First-principles data

Q: What does r2SCAN+rVV10 give for the reaction P-O + HBr → P-Br + H-O of one molecule with one P-O bond in borophosphosilicate glass with three B and two P to 14 Si (modelled as Si28B6P4O75) (at one 1.56 Å bond picked as typical, with the attacked P bonded to 4 O, and the leaving O to 1 P and 1 Si at an angle of 138° to the bond) (remark: not checked against measurements; the glass is a bond-switching model)?
A: The pre-reactive complex energy relative to the separated reactants (free molecule and empty glass) is -0.54 eV.

Q: What does rev-vdW-DF2 on r2SCAN+rVV10 geometries give for the reaction Si-C + CH3OH → Si-OCH3 + H-C of one molecule with one Si-C bond in a-SiOCN (11 at.% H, Si₄₀O₄₀N₁₈C₁₀H₁₄ supercell) (one bond chosen as representative, 1.84 Å long, coordination 1 O + 3 C at the attacked Si and 2 H + 2 Si at the leaving C, angles to the bond at that C 105°, 109°, 114°) (remark: not checked against measurements; the glass is a bond-switching model)?
A: The pre-reactive complex energy relative to the separated reactants (free molecule and empty glass) is -0.80 eV.